Calculated properties

bixbyite In2O3 (space group Ia-3), N on O's site next to Si on In's site, charge +3, spin 1/2, on the In site with 6 O at a mean 2.19 Å, about C1 symmetry
functional: r2SCAN on HSE06 geometries
total spin population on the In atoms: 0.02 electrons
total spin population on the N atoms: 0.71 electrons
total spin population on the O atoms: 0.28 electrons
total spin population on the Si atoms: 0.00 electrons